First-principles data

TiN(111), with a full layer of O in the places of the next N, and H on one O in three versus amorphous SiO2 with 4.1 OH per nm², initial uptake of Mo(CO)6 with no inhibitor, precursor at 10 Pa
functional: transition-state theory on optB88-vdW//r2SCAN+rVV10 (no better than guessing on published processes)
remark: r2SCAN+rVV10 missed its lab check on sticking probabilities; first steps on ideal surfaces, not a film's selectivity; one patch of a glass that a learned potential made; the slab has a lower form; this approach missed its lab check on selectivity; uptake on oxidised TiN may be too low
log10 of the uptake rate on oxidised TiN over that on SiO2 (150 °C): -5.5
log10 of the uptake rate on oxidised TiN over that on SiO2 (250 °C): -4.3
log10 of the uptake rate on oxidised TiN over that on SiO2 (350 °C): -3.5